{"formula": "amorphous In2O3", "case": "O atom (bonded to 4 In; 2.74 Å from the defect) at interstitial H (charge -1; as H on metal; nearest metals In at 1.9 Å, In at 2.7 Å, In at 2.9 Å, In at 3.1 Å and In at 3.2 Å)", "xc": "r2SCAN", "remark": "not checked against measurements; a learned potential made the glass; usually not the lowest form at this charge; without the cell's charged background, about 0.2 eV higher per unit of positive charge; with the core hole its sign may differ", "initial-state O 1s core-level shift (CLS) from the mean O binding energy in the defect-free film [eV]": 0.04, "defect-induced initial-state shift in the O 1s binding energy of the same atom [eV]": -0.26}
{"formula": "Pd_1 on Zn(0001)", "xc": "r2SCAN+rVV10", "closest Zn separation at the diffusion saddle point (lowest-barrier hop) [Å]": 2.34, "adatom height at the transition state of the easiest hop, relative to the clean surface's outermost atom [Å]": 1.56, "net atomic charge from Bader analysis at the saddle of the easiest hop [e]": -0.39, "magnitude of the adatom's Hirshfeld spin moment at the transition state of the lowest-barrier hop [Bohr magnetons]": 0.00}
{"formula": "Al(C2H5)(dmap) adsorbed on Al/Cu-terminated θ-CuAl2(101)", "case": "dmap: 1-dimethylamino-2-propoxide", "xc": "rev-vdW-DF2", "C–O bond length in the adsorbate [Å]": 1.45, "Al–N bond length in the adsorbate [Å]": 2.09, "r_max(C–N), adsorbate-internal bonds [Å]": 1.49}
{"formula": "3C-SiC (F-43m) with O on 6.25% of the Si sites (3.0×10²¹ cm⁻³)", "case": "periodic array of neutral dopants, at the undoped r2SCAN lattice, site symmetry mm2, no spin-orbit coupling", "xc": "r2SCAN", "remark": "not checked against measurements", "conduction-band velocity normalised to the undoped value, after correction for supercell folding, at the energy to which one electron per dopant would fill the band": 0.86, "spectral weight of the unfolded conduction band at the level corresponding to one electron per dopant [%]": 68, "O character of the conduction band at the Fermi level corresponding to one electron per dopant [%]": 8.5, "contribution of the replaced host atom to the conduction band before doping, at the Fermi level for one electron per dopant [%]": 4.7}